[B3LYP-D3(BJ) saddle energies with OrbMol vibrations in transition-state theory and a hole-coating simulation] BCl3 (T = 150 °C): log₁₀ of the exposure P·t required to coat the hole, in Pa·s = 1.44, base-10 logarithm of the coverage fraction on the slower surface = -3.80